When Au$_2$In$_2$SnBi (11-20) (#160) (4.6 Å film) is calculated with HSE (remark: doubtful: it includes the strain energy of another functional's geometry), the surface energy σ is 0.52 J/m².

When Ta$_2$W$_3$Mo$_4$ (11-20) (#164) (4.5 Å film) is calculated with r²SCAN, the surface energy σ is 3.10 J/m².